{"compound": "H-passivated InP(001) with a 2×2 reconstruction", "system": "reaction SiH4(g) + H* → SiH3* + H2(g) (exchange with a surface group; the molecule's H atom bonds to the surface group's H atom, and the rest of the molecule stays on the surface) at a surface P atom, a single H on every dimer, surface cell of 1.39 nm²", "method": "r2SCAN+rVV10", "zero-point vibrational energy (ZPVE) correction to the barrier height, measured from the adsorbed state [eV]": -0.11, "zero-point correction to ETS, with the separated reactants as the zero of energy [eV]": -0.07}
{"compound": "fluorinated α-Al₂O₃ (0001) surface with an F coverage of 10.2 nm⁻²", "system": "ligand transfer F* + HCOOH → HCOO* + HF, which hands HCOO to a top Al atom (originally bonded to 2 O and 2 F), A = 1.37 nm² per surface cell", "method": "r2SCAN+rVV10", "remark": "the starting site has a lower form", "ΔZPE of activation from the adsorbed state [eV]": -0.14, "ZPE(TS) − ZPE(separated reactants) [eV]": -0.05, "zero-point energy correction to the pre-reaction adsorption energy [eV]": 0.09, "ΔZPE of reaction (separated reactants → separated products) [eV]": -0.05}
{"compound": "chlorine-terminated Ge(001)-2×1 surface", "system": "reaction GeCl2(g) + Cl* → GeCl3* (insertion in a surface bond) at a surface Ge atom, lateral cell area of 2.56 nm²", "method": "r2SCAN+rVV10", "zero-point vibrational energy (ZPVE) correction to the barrier height, measured from the adsorbed state [eV]": 0.00, "zero-point correction to ETS, with the separated reactants as the zero of energy [eV]": 0.02, "ΔZPE_ads before reaction [eV]": 0.01, "ZPE contribution to the overall reaction energy, from the separated reactants to the product [eV]": 0.05}
{"compound": "bare GaSb(110) surface", "system": "reaction Ga(C2H5)3(g) → Ga(C2H5)2* + C2H5* (dissociative adsorption; Ga(C2H5)2 goes to the Sb atom and C2H5 to the Ga atom) at two bonded surface atoms (bare Ga and bare Sb), lateral cell area of 1.58 nm²", "method": "r2SCAN+rVV10", "zero-point vibrational energy (ZPVE) correction to the barrier height, measured from the adsorbed state [eV]": 0.02, "zero-point correction to ETS, with the separated reactants as the zero of energy [eV]": 0.02, "ΔZPE_ads before reaction [eV]": 0.00, "ZPE contribution to the overall reaction energy, from the separated reactants to the product [eV]": 0.03}
{"compound": "β-Si3N4(0001) with 6.0 NH2 and 6.0 NH per nm²", "system": "etch step (*N)2(*NH)Hf(NH2) + HCl(g) → (*N)2(*NH)HfCl + NH3(g) (HCl replacing NH2; Hf in place of the reacting Si atom; the site also has a dative bond to *NH), 1.50 nm² cell", "method": "r2SCAN+rVV10", "remark": "the saddle covers only a later part of the step; the saddle may be that of another motion", "zero-point correction to the activation barrier (from the start of the path) [eV]": -0.06, "ZPE correction to ETS (referenced to the separated reactants) [eV]": 0.18}
{"compound": "hydroxylated monoclinic ZrO2(001), with 7.5 bridging OH per nm²", "system": "reaction O-Zr(C5H5)(NMe2)2* + H2O → O-Zr(C5H5)(NMe2)(OH)* + HNMe2 (co-reactant's ligand exchange; following O-H* + ZrCp(NMe2)3 → O-Zr(C5H5)(NMe2)2* + HNMe2; the grafted Zr is bonded to two O and one OH of the surface), 1.07 nm² cell", "method": "r2SCAN+rVV10", "ΔZPE (adsorbed reactants → transition state) [eV]": -0.01, "ΔZPE‡ relative to the separated reactants [eV]": 0.10, "ZPE correction to E_ads (before reaction) [eV]": 0.11, "ΔZPE (separated reactants → separated products) [eV]": 0.05}
{"compound": "uncovered TiN(100) surface", "system": "reaction InMe3 → InMe2* + Me* (dissociative adsorption), lateral cell area of 1.16 nm²", "method": "r2SCAN+rVV10", "remark": "a structure isn't fully relaxed", "zero-point vibrational energy (ZPVE) correction to the barrier height, measured from the adsorbed state [eV]": -0.03, "zero-point correction to ETS, with the separated reactants as the zero of energy [eV]": -0.02}
{"compound": "H/Si(110) at a coverage of one H on every top-layer Si atom", "system": "etch step (*Si)SiH3 + *Si-H → *Si-*Si + SiH4(g) (SiH4 leaving, with a neighbour's H; once the site has reacted with 2 H2), 1.25 nm² slab model", "method": "r2SCAN+rVV10", "remark": "the saddle covers only part of the step", "zero-point energy change from initial to transition state [eV]": -0.06}
{"compound": "anatase TiO₂(001) ALD starting surface with 4.7 terminal hydroxyls (OH) per nm²", "system": "reaction O-H* + O-TiF3* → (O)2TiF2* + HF (later ligand exchange; following O-H* + TiF4 → O-TiF3* + HF; the grafted Ti is bonded to one O and one OH of the surface), lateral cell area of 1.28 nm²", "method": "r2SCAN+rVV10", "zero-point energy difference between transition state and initial state [eV]": -0.12, "zero-point correction to ΔE_rxn, to the separated products [eV]": -0.11}
{"compound": "hydroxylated α-cristobalite SiO₂(101) (single silanols, 4.9 OH/nm²)", "system": "reaction Mg-O-H* + SiMe3(NMe2) → Mg-O-SiMe3* + HNMe2 (next cycle's ligand exchange; following O-H* + MgCp2 → O-Mg(C5H5)* + CpH and then O-Mg(C5H5)* + H2O → O-Mg(OH)* + CpH; the grafted Mg is bonded to two O and one OH of the surface), lateral cell size 1.63 nm²", "method": "r2SCAN+rVV10", "remark": "the reference surface relaxed to a lower form; the saddle covers only part of the step; the starting fragment isn't quite the equation's", "ΔZPE (adsorbed reactants → transition state) [eV]": 0.06, "ΔZPE‡ relative to the separated reactants [eV]": 0.05}
{"compound": "otherwise clean Si(001)-2×1", "system": "reaction GeH3* → GeH2* + H* (decomposition of an adsorbed fragment; the group's H moves to a surface Si atom that is three or more bonds from its site) at the two atoms of one dimer (Si-GeH3 and Ge-H), 2.36 nm² cell", "method": "r2SCAN+rVV10", "remark": "a bare dimer is flat rather than buckled in some state; a structure isn't fully relaxed", "zero-point energy difference between transition state and initial state [eV]": -0.11}
{"compound": "bare Nb(110)", "system": "reaction ZnEt2 → ZnEt* + Et* (dissociative adsorption), 1.23 nm² cell", "method": "r2SCAN+rVV10", "zero-point vibrational energy (ZPVE) correction to the barrier height, measured from the adsorbed state [eV]": -0.04, "zero-point correction to ETS, with the separated reactants as the zero of energy [eV]": -0.10, "ΔZPE_ads before reaction [eV]": -0.05, "ZPE contribution to the overall reaction energy, from the separated reactants to the product [eV]": -0.05}
{"compound": "surface-fluorinated rutile-type SnO₂(110) with an areal F density of 9.3 nm⁻²", "system": "ligand transfer F* + Si(CH3)4 → CH3* + SiF(CH3)3, which hands CH3 to a top Sn atom (originally bonded to 5 O and 1 F), A = 1.29 nm² per surface cell", "method": "r2SCAN+rVV10", "remark": "sensitive to the slab's thickness", "ΔZPE of activation from the adsorbed state [eV]": 0.02, "ZPE(TS) − ZPE(separated reactants) [eV]": 0.00, "zero-point energy correction to the pre-reaction adsorption energy [eV]": -0.02}
{"compound": "hydroxylated β-Ga₂O₃(010) with 5.8 terminal and 5.8 bridging OH/nm²", "system": "reaction O-InCl2* + H2O → O-InCl(OH)* + HCl (co-reactant's ligand exchange; following O-H* + InCl3 → O-InCl2* + HCl; the grafted In is bonded to one O and two OH of the surface), lateral cell area of 1.37 nm²", "method": "r2SCAN+rVV10", "zero-point vibrational energy (ZPVE) correction to the barrier height, measured from the adsorbed state [eV]": -0.13, "zero-point correction to ETS, with the separated reactants as the zero of energy [eV]": -0.01, "ΔZPE_ads before reaction [eV]": 0.12, "ΔZPE of reaction (separated reactants → separated products) [eV]": -0.04}
{"compound": "fluorine-terminated bixbyite-type Y₂O₃(111) with a F surface density of 3.1 nm⁻²", "system": "ligand transfer F* + Si(CH3)4 → CH3* + SiF(CH3)3, which hands CH3 to a top Y atom (originally bonded to 3 O and 3 F), A = 1.94 nm² per surface cell", "method": "r2SCAN+rVV10", "remark": "the reagent may bind far more strongly at the surface's O", "ΔZPE of activation from the adsorbed state [eV]": -0.05, "zero-point energy correction to the pre-reaction adsorption energy [eV]": 0.01}